DFT results

Co2NiCu [I-4m2], (100) surface, 7.0 Å film by hybrid DFT (HSE06) (remark: doubtful: it includes the strain energy of another functional's geometry) -> specific surface energy 1.66 J m⁻²
(11-20)-oriented LiVSe2 surface [R3m, rhombohedral], slab thickness = 13.4 Å by DFT (r2SCAN) -> specific surface energy 0.74 J m⁻²
MoAs2 [Cmc21], neutral Mo vacancy, 36-atom cell, As-rich by hybrid DFT (HSE06) (remark: doubtful: it includes the strain energy of another functional's geometry) -> defect formation enthalpy ΔHf 1.50 eV
Ga4Se3S [Cm] by rev-vdW-DF2 -> calculated Eg^dir 0.845 eV
Cu2STe [P4mm, tetragonal], two-dimensional structure, 1L by DFT (LDA) (remark: doubtful) -> average DOS within approximately ±0.2 eV of the Fermi level 0.520 states/eV per atom
Hf2Pt3Pd [P4mm, tetragonal] by hybrid DFT (HSE06) (remark: doubtful: it includes the strain energy of another functional's geometry) -> formation energy -1.16 eV per atom
(0001)-oriented CaMg3Cu3 surface [P6_3/m, hexagonal], slab thickness = 6.3 Å by HSE03 (remark: doubtful: it includes the strain energy of another functional's geometry) -> specific surface energy 0.88 J m⁻²
Zr3VS8 [R-3m, rhombohedral] by r2SCAN+D3(BJ) -> a-axis lattice constant 7.175 Å, c lattice constant 17.81 Å, mass density 3.646 g cm⁻³, avg. NN distance rNN 2.472 Å, mean layer spacing 5.935 Å
NaSrGaF6 [P312, trigonal], point defect V_F^0, supercell size: 27 atoms by DFT (PBEsol) -> net spin magnetic moment per cell 1 Bohr magnetons, maximum spin magnetic moment on a single atom 0.146 Bohr magnetons
Al4GeSiO10 [Amm2, orthorhombic], point defect V_O^0 (site 2 of 6), supercell size: 48 atoms by HISS -> calculated widest band gap in the vicinity of the Fermi level 3.868 eV, calculated HOMO-LUMO energy gap ΔEHL 3.868 eV
VTe5 [Cmcm, orthorhombic] by BEEF-vdW (remark: doubtful: it includes the strain energy of another functional's geometry) -> formation energy -0.10 eV per atom
Hf2Ir [I4/mmm, tetragonal] by DFT (LDA) (remark: doubtful: it includes the strain energy of another functional's geometry) -> formation energy -0.63 eV per atom
Ba2ZnSn [Fm-3m, cubic], point defect Sr_Ba, 1 out of 16 by DFT (PBEsol) -> ΔE_sub -0.04 eV
SrAu2In [R-3m, rhombohedral], point defect Zn_In, 1 out of 8 by r2SCAN+SOC -> average DOS within approximately ±0.4 eV of the Fermi level 0.435 states/eV per atom
CsRb3Zn2Sn2 [Pm, monoclinic], point defect Al_Zn, 1 out of 8 by DFT (r2SCAN) -> a-axis lattice constant 6.812 Å, lattice constant b 6.722 Å, c lattice constant 7.498 Å, avg. dopant–NN distance (2 neighbors) 2.640 Å, volume change per atom -0.096 %
(100)-oriented Rb4IrO4 surface [I4/m, tetragonal], slab thickness = 8.2 Å by DFT (r2SCAN) (remark: not the ground state) -> IP 1.50 eV
(110)-oriented Y4Au3Zn surface [P4/mmm, tetragonal], slab thickness = 12.6 Å by hybrid DFT (HSE06) -> calculated Eg 0.00 eV
NiGa2Al [Cmcm, orthorhombic] by DFT (PBEsol) -> Debye temperature ΘD from the average sound velocity 370.3 K
chalcopyrite silver thiogallate [I-42d, tetragonal], point defect Pd_Ag, dopant: Pd, 12.5% by PBEsol+DMFT -> largest persistent d-electron local moment in the paramagnet 0.694 Bohr magnetons, largest instantaneous d-shell moment m_inst 0.908 Bohr magnetons
Ba5Mg [P4/mmm], (110) surface, 9.2 Å film by AM05 -> work function 0.64 eV
MgZnS2 [P-4m2, tetragonal], point defect In_Mg, 1 out of 8 by DFT (LDA) (remark: doubtful: it includes the strain energy of another functional's geometry) -> ΔE_sub 3.07 eV
RuFeIr4 [Pmmm, orthorhombic] by DFT (PBEsol) -> a-axis lattice constant 2.680 Å, lattice constant b 3.764 Å, c lattice constant 8.000 Å, mass density 19.05 g cm⁻³, avg. NN distance rNN 2.630 Å, shortest interatomic distance d_min 2.580 Å
ScFeSi [P4/nmm] by DFT (r2SCAN) -> incompressibility 125 GPa
Rb2ZnGeSe4 [I-42m, tetragonal], point defect Al_Zn, 1 out of 4 by hybrid DFT (HSE06) (remark: doubtful: it includes the strain energy of another functional's geometry) -> ΔE_sub 0.57 eV